Simulation summary

* Pt in place of Ti at the interface of TiN(001) on InP(001), 1.43×10¹⁴ per cm²: HSE06 (remark: the Fermi level reaches a band edge; an idealized interface; the same calculation in r2SCAN failed its lab check on Si and Ge) electron barrier -0.23 eV, hole barrier 1.58 eV
* Li2O (110) (antifluorite structure) with a Co (0001) overlayer: r²SCAN+rVV10 with HSE06 band edges electron barrier 3.39 eV
* Rh on CdTe (001): r²SCAN with HSE06 band edges (remark: this method failed a lab check: a barrier's change between two contacts on one III–V crystal; this method failed a lab check: a barrier's change between two nitrides or other such compounds on Si or Ge) electron barrier 0.38 eV, hole barrier 0.86 eV
* amorphous Hf0.7B0.3O1.85 on GaP: r²SCAN with hybrid band edges (remark: a learned potential made the glass; this method failed its lab check) electron barrier 1.856 eV, hole barrier 2.72 eV
* Lu3Si5 on AlAs (001): r²SCAN with HSE06 band edges (remark: this method failed a lab check: a barrier's change between two contacts on one III–V crystal; this method failed a lab check: a barrier's change between two nitrides or other such compounds on Si or Ge) electron barrier 0.53 eV, hole barrier 1.47 eV
* VSi2 on ZnTe (110): r²SCAN with HSE06 band edges (remark: this method failed a lab check: a barrier's change between two contacts on one III–V crystal; this method failed a lab check: a barrier's change between two nitrides or other such compounds on Si or Ge) electron barrier 1.01 eV, hole barrier 0.95 eV
* V3Sn on CdZnTe2 (110): r²SCAN with HSE06 band edges (remark: this method failed its lab check) electron barrier 0.63 eV, hole barrier 0.85 eV
* K2S (111) (Fm-3m) covered by Co (111) (Fm-3m): r²SCAN+rVV10 with HSE06 band edges (remark: this method failed a lab check: a barrier's change between two metals on one substrate) electron barrier 2.65 eV, hole barrier 0.71 eV
* YF3 (111) (β-YF3 structure) with a Pd (111) overlayer: r²SCAN+rVV10 with HSE06 band edges electron barrier 4.87 eV
* CuS2 on ZnTe (001): r²SCAN with HSE06 band edges (remark: this method failed its lab check) electron barrier 1.93 eV, hole barrier 0.03 eV
* ThNiSn (100) (F-43m) covered by RuAl (100) (Pm-3m): r²SCAN+rVV10 with HSE06 band edges (remark: this method failed a lab check: a barrier's change between two metals on one substrate) electron barrier 0.08 eV, hole barrier 0.15 eV
* YAg on 3C-SiC (001): r²SCAN with HSE06 band edges (remark: this method failed its lab check) electron barrier 0.44 eV, hole barrier 1.78 eV